DFT results

TiPdSi in P-62m / MS-B86bl (remark: doubtful: it includes the strain energy of another functional's geometry) / formation energy per atom: -0.86 eV atom⁻¹
RuSb (ruthenium antimonide) in Pnma, orthorhombic / r2SCAN / formation energy per atom: -0.16 eV atom⁻¹
CoNiB2 (cobalt nickel boride) in C2/m, monoclinic / rVV10 (remark: doubtful: it includes the strain energy of another functional's geometry) / formation energy per atom: -0.24 eV atom⁻¹
intermetallic Hf3Ru2Pd in P4/mmm, tetragonal / PET-OMAD-S (machine-learned potential) / formation energy per atom: -0.71 eV atom⁻¹
SrAuSbTe3 in P2_1/m, monoclinic / HSE06 / formation energy per atom: -0.66 eV atom⁻¹
intermetallic Cu7Zn2 in P-62m, hexagonal / MACE-MPA-0 (machine-learned potential) / formation energy per atom: -0.03 eV atom⁻¹
Sc6Ge2PTe3 in C2/m / BEEF-vdW (remark: doubtful: it includes the strain energy of another functional's geometry) / formation energy per atom: -1.12 eV atom⁻¹
ZrRhAg2 in I4/mmm / PBEsol / formation energy per atom: -0.37 eV atom⁻¹
CsLiCdTe2 (cesium lithium cadmium telluride) in I-4m2, tetragonal / mBEEF (remark: doubtful: it includes the strain energy of another functional's geometry) / formation energy per atom: -1.04 eV atom⁻¹
HfW2TiO8 (hafnium tungsten titanium oxide) in Imm2, orthorhombic / HSE06 (remark: doubtful: it includes the strain energy of another functional's geometry) / formation energy per atom: -2.48 eV atom⁻¹
Ca2Ag2BiSb in Pmc21 / TM (remark: doubtful: it includes the strain energy of another functional's geometry) / formation energy per atom: -0.61 eV atom⁻¹
RbAuO (rubidium gold oxide) in I4/mmm, tetragonal / optB88-vdW / formation energy per atom: -1.04 eV atom⁻¹